Q: What does DFT-r2SCAN give for Nb12Sb7Te21 [R3m]?
A: The B0 is 97 GPa.

Task: estimate the DFT-PBEsol result for the (010) facet of PtRh2Cs2Ge3 [Cmcm].
Answer: surface energy γ 0.1 J m-2

Q: What does r2SCAN+rVV10 give for the (0001) surface of KNbSe2 [P63/mmc]?
A: The surface energy γ is 0.6 J m-2.

Q: What does DFT-r2SCAN give for P on S's site in Li7Ba6Cu3MgGe4Si2S24 [P1]?
A: The room-temperature spectral width of the acceptor emission is 0.31 eV.

Task: estimate the DFT-r2SCAN result for RhNiAs [P4/nmm].
Answer: D_calc 10.01 g cm⁻³, energy relative to competing phases -40 meV/atom, cohesion energy 4.75 eV/atom and density of states at the Fermi energy 0.14 per eV per atom
As measured, it has a density of 10.09 g/cm³ (zaccariniite).

Task: estimate the r2SCAN+rVV10 result for TlAcS2 [R-3m] (remark: with spin-orbit coupling).
Answer: energy relative to competing phases 51 meV/atom

Task: estimate the DFT-HSE06 result for TiCu4S4 [I-42m].
Answer: volume 18 Å³ per atom

Q: What does DFT-HSE06 give for ZnThAsN [P4/nmm]?
A: The calculated band gap is 1.1 eV.

Task: estimate the DFT-r2SCAN result for GdRuO4 [C2/c].
Answer: formation enthalpy -2.2 eV/atom

Task: estimate the DFT-r2SCAN result for RhBa2O4 [I4/mmm] (remark: the magnetic order is undecided).
Answer: largest atomic magnetic moment 0.59 μ_B, magnetisation μ0M 0.12 T, magnitude of the spin polarization at the Fermi level 85 % and energetic preference for ferromagnetism over the lowest-lying alternative ordering 0.0 meV per magnetic atom

Q: What does DFT-r2SCAN give for ScZr6Pb2C6 [R-3m]?
A: The volume is 16 Å³ per atom.

Q: What does r2SCAN+rVV10 give for CmAs23Te12Se24 [Cm] (remark: the magnetic order is undecided)?
A: The largest atomic magnetic moment is 6.70 μ_B, the magnetisation μ0M is 0.05 T and the energetic preference for ferromagnetism over the lowest-lying alternative ordering is 0.0 meV per magnetic atom.